DFT results

Crystal & Symmetry & Functional & Result \\
\hline
AlSrLiF$_{6}$ & P2$_{1}$/c & r2SCAN & hole mass (at 19° from c) 12 m_e; hole mass (along b) 24 m_e \\
Pt$_{12}$TaMg$_{3}$ & P4/mmm & r2SCAN & interband ε2 (3 eV) 15; interband ε2 (5 eV) 6.4 \\